DFT results

Formula & Space group & Functional & Result \\
\hline
Mg2SeTe & No. 166 & MACE-MPA-0+D3(BJ) (machine-learned potential) & elastic stiffness coefficient c44 39.91 GPa; isotropic Poisson ratio (VRH) 0.250; longitudinal sound speed in the polycrystalline material 4.812 km/s; vt (polycrystal) 2.779 km/s; θD from elastic constants 325.5 K \\
Al3PAsSb & P3m1 & PET-OMat-S (machine-learned potential) & elastic stiffness coefficient c44 31.12 GPa; isotropic Poisson ratio (VRH) 0.266; empirical Vickers hardness estimate 5.202 GPa; longitudinal sound speed in the polycrystalline material 5.585 km/s; vt (polycrystal) 3.155 km/s; θD from elastic constants 358.9 K \\